Simulation summary

r2SCAN+rVV10 gives caustic soda (NaOH) (space group P2$_{1}$/m, no. 11) a nearest neighbours (O–H) of 0.96 Å and a nearest neighbours (Na–O) of 2.31 Å.
r2SCAN + SOC gives Ba$_{2}$GaGeN (space group P2$_{1}$/m, no. 11) (remark: The undoped crystal's own electrons and holes change the coefficient by 10 μV/K or more up to 10¹⁹ per cm³ at 300 K, up to 10²⁰ at 600 K and up to 10²⁰ at 900 K, and the second set's often at heavier doping and lower temperature too. Those values hang on the gap, and on giving electrons and holes the same relaxation time. r2SCAN usually makes a gap too narrow. HSE06 gives these bands a gap of 0.37 eV) a undoped Seebeck coefficient (third, 300 K) of -255 μV/K, a undoped Seebeck coefficient (third, 600 K) of -226 μV/K and a undoped Seebeck coefficient (third, 900 K) of -211 μV/K.